crystal & symmetry & case & theory & remark & result \\
\hline
Rh$_4$Ni & No. 87 & - & r2SCAN meta-GGA & - & electronic density of states near the Fermi level (within about 0.2 eV) 1.454 states/eV per atom \\
ordered RuGe$_{0.2}$Si$_{0.8}$(110) slab & No. 123 & 6.2-Å-thick slab & r2SCAN meta-GGA & - & electronic density of states near the Fermi level (within about 0.2 eV) 0.452 states/eV per atom \\
Ca$_2$Au$_6$Sb(10$\bar{1}$0) slab & No. 164 & 11.0-Å-thick slab & DFT (PBEsol) & - & electronic density of states near the Fermi level (within about 0.2 eV) 0.344 states/eV per atom \\
Tb$_2$Ni$_2$Sn(100) slab & No. 127 & 3.6-Å-thick slab & v2-sregTM & - & electronic density of states near the Fermi level (within about 0.2 eV) 1.777 states/eV per atom; degree of spin polarisation around E$_F$ -56.95 %; maximum local spin moment 5.725 μ_B \\
RuCoGaGe(110) slab & No. 216 & 8.3-Å-thick slab & HSEsol & - & electronic density of states near the Fermi level (within about 0.2 eV) 0.339 states/eV per atom \\
Ti$_2$RuSi$_2$ & - & (100)-oriented film, thickness: approx. 9 Å, indexing: ordered cell, substitution: V for outermost Ti & HISS & - & electronic density of states near the Fermi level (within about 0.2 eV) 0.496 states/eV per atom \\
TiSbSe4 & C2/m & - & r2SCAN-L & - & electronic density of states near the Fermi level (within about 0.2 eV) 0.384 states/eV per atom \\
InBi(110) slab & No. 87 & 8.5-Å-thick slab & r2SCAN meta-GGA & doubtful & electronic density of states near the Fermi level (within about 0.2 eV) 0.592 states/eV per atom \\
V$_7$Cr(100) slab & No. 139 & 10.4-Å-thick slab & OFR2 & - & electronic density of states near the Fermi level (within about 0.2 eV) 1.559 states/eV per atom \\
La$_2$Rh$_2$Au(100) slab & No. 127 & 3.7-Å-thick slab & r2SCAN+D3(BJ) & - & electronic density of states near the Fermi level (within about 0.2 eV) 0.632 states/eV per atom \\
Ga4N3As & Cm & - & HSEsol & - & electronic density of states near the Fermi level (within about 0.2 eV) 0.041 states/eV per atom \\
MoSi2-type Ti$_2$Pd(101) slab & No. 139 & 8.8-Å-thick slab & mBEEF & - & electronic density of states near the Fermi level (within about 0.2 eV) 1.026 states/eV per atom \\
LaRuNiAs$_2$(100) slab & No. 129 & 8.5-Å-thick slab & BEEF-vdW & - & electronic density of states near the Fermi level (within about 0.2 eV) 0.787 states/eV per atom \\
NiSn & No. 194 & - & r2SCAN meta-GGA & - & electronic density of states near the Fermi level (within about 0.2 eV) 0.494 states/eV per atom; mean Fermi speed 7.312 10⁵ m/s \\
Sc$_4$Ir$_2$Si & - & (0001)-oriented film, thickness: approx. 15 Å, indexing: ordered cell, substitution: Ti for outermost Sc & MS-B86bl & - & electronic density of states near the Fermi level (within about 0.2 eV) 0.448 states/eV per atom; degree of spin polarisation around E$_F$ -18.77 %; maximum local spin moment 0.672 μ_B \\
BaPd2Ge & R-3m & - & r2SCAN+rVV10 & - & electronic density of states near the Fermi level (within about 0.2 eV) 0.573 states/eV per atom; mean Fermi speed 5.887 10⁵ m/s \\